According to AM05, In2GaAlP3Sb in Cm (remark: doubtful: it includes the strain energy of another functional's geometry) has an energy of mixing from In3AlP3Sb and Ga3AlP3Sb in the R3m structure of 11.05 meV/atom.